Calculated properties

compound, space group, case, method, remark, result, measured
RbK3Na2As2, P3m1, -3% uniaxial strain along [11-20], HSE, -, calculated band gap 0.65 eV, -
Ni3PdGa8, Pm-3m, -, GGA-PBEsol, -, bulk modulus 120 GPa, -
TiPt2Se6 (titanium platinum selenide), P-3m1, external pressure of 6 GPa, rev-vdW-DF2, -, volume 19.7 Å³/atom, -
LaO2, Immm, -, PET-MAD-S 1.6 (machine-learned potential), -, volume 16.4 Å³/atom, -
BiSbS2F2, Pmn2_1, -, DFT-LDA, -, volume 17.6 Å³/atom, -
intermetallic Sc2CoIn, P4/mmm, -, GGA-PBEsol, -, density of states within about 0.2 eV of the Fermi level 0.505 states/eV per atom; mean Fermi velocity 4.285 10⁵ m/s; spin polarisation near the Fermi level 5.84 %; largest spin moment on one atom 0.803 μB, -
intermetallic NbNi5, P-62m, -, r²SCAN, without LO-TO splitting, highest zone-center phonon frequency 295 cm-1, -
KLaIn2I5Cl, P1, -, PET-MAD-S 1.6 (machine-learned potential), -, lowest optical phonon at the zone centre (negative if imaginary) 21.32 cm⁻¹, -
B-type Sc2O3, C2/m, -0.75% uniaxial strain along [001], HSE, -, calculated band gap 5.24 eV, unstrained Sc2O3 (Ia-3): band gap 5.9 eV (single crystal)
GaAlB3N5, R3m, +1.5% (0001) biaxial strain, MS0, -, "energy relative to the unstrained cell 5.692 meV/atom; mean in-plane stress, positive in tension 8.741 GPa", -
Li3AlGa2O6 (lithium aluminum gallium oxide), P-31m, -, evGW0@PBEsol, -, calculated smallest direct gap 7.316 eV, -
Ba2ScSnO6, Fm-3m, -, r²SCAN, -, lattice constant a 8.329 Å; density 6.143 g/cm³; mean distance to the nearest neighbour 2.244 Å, -
RbTlSiSe3, P1, -, DFT-LDA, doubtful: it includes the strain energy of another functional's geometry, energy of mixing from Tl2SiSe3 and Rb2SiSe3 in the P-1 structure -5.596 meV/atom, -
CaSi2Al2, P4/nmm, in the unit cell of CaGa2Al2, HSE, -, density of states within about 0.2 eV of the Fermi level 0.455 states/eV per atom, -
intermetallic Ti3In, I4/mmm, uniaxial strain ε = -1% along [001], DFT-LDA, -, "density of states within about 0.2 eV of the Fermi level 0.969 states/eV per atom; mean Fermi velocity 2.430 10⁵ m/s; energy relative to the unstrained cell 1.018 meV/atom; uniaxial stress, positive in tension -1.284 GPa", -
Lu2BiSbO6, R3, -, HSE, -, calculated band gap 4.43 eV, -
MgSe, P42/mnm, -, GGA-PBEsol, -, mean electronic relative permittivity 4.548; long-wavelength refractive index (mean over directions) 2.133; birefringence (extraordinary less ordinary index) -0.004, "MgSe (phase not stated): refractive index 2.48 (at 589 nm); MgSe (rock-salt, Fm-3m): electronic permittivity 5.95"
LaSeS, Cm, -, r²SCAN, -, mean electronic relative permittivity 6.049; long-wavelength refractive index (mean over directions) 2.459, -
zincblende BeSe, F-43m, +1.2% (111) biaxial strain, CAM-B3LYP, -, calculated band gap 6.43 eV, unstrained BeSe (F-43m): band gap 4.0 eV
intermetallic MgLaCu, P4/nmm, -, r²SCAN, -, phonon-limited resistivity at 300 K 59.7 μΩ cm, -
CuPt, P4/mmm, -, HSE, -, density of states within about 0.2 eV of the Fermi level 0.429 states/eV per atom; mean Fermi velocity 7.431 10⁵ m/s, -
intermetallic RuNi2Al3, P-3m1, -, HSE03, -, density of states within about 0.2 eV of the Fermi level 0.386 states/eV per atom, -
intermetallic SrPtZn, P-6m2, -, WC, -, formation energy -0.66 eV/atom, -
intermetallic Ti2AgNiAl2, P-6m2, -, GGA-PBEsol, -, "resistivity times mean free path, ρλ (in the basal plane) 32.65 10⁻¹⁶ Ω m²; resistivity times mean free path, ρλ (along c) 4.207 10⁻¹⁶ Ω m²; Poisson's ratio (Hill average) 0.312; longitudinal speed of sound in a polycrystal 5.984 km/s; transverse speed of sound in a polycrystal 3.125 km/s; elastic Debye temperature 423.5 K", -